First-principles data

Compound & Symmetry & Theory & Result \\
\hline
Sc$_2$HfCo$_5$B$_2$ & P4/mbm, No. 127 & DFT (r2SCAN) & closest Co–B contact distance 2.07 Å; closest Sc–B contact distance 2.61 Å; closest Hf–Co contact distance 2.62 Å \\
CeAc2CrO6 & Fm-3m & r²SCAN+U & closest Cr–O contact distance 1.95 Å; closest Ce–O contact distance 2.25 Å; closest Ac–O contact distance 2.97 Å \\
Ti$_3$PtN & I4/mcm, No. 140 & DFT (r2SCAN) & closest Ti–N contact distance 2.06 Å; closest Ti–Pt contact distance 2.67 Å \\
Rb$_5$Nb$_2$S$_4$Cl$_9$ & Immm, No. 71 & r²SCAN+rVV10 & smallest sulfur–sulfur separation d$_{min}$ 2.01 Å; closest Nb–S contact distance 2.50 Å; closest Nb–Cl contact distance 2.53 Å; closest Rb–Cl contact distance 3.17 Å \\